DFT results

According to HSE06, Bi$_{2}$Si$_{3}$O$_{9}$ (P6$_{3}$/m, no. 176) has a HSE06 bulk modulus of 46.4 GPa, a modulus of rigidity from HSE06 of 42 GPa and a modulus of elasticity (HSE06) of 97 GPa.
At the HSE06 level, Ag$_{2}$HgGeSe$_{4}$ (I$\bar{4}$2m, no. 121) shows a HSE06 bulk modulus of 49.7 GPa, a modulus of rigidity from HSE06 of 16 GPa and a modulus of elasticity (HSE06) of 44 GPa.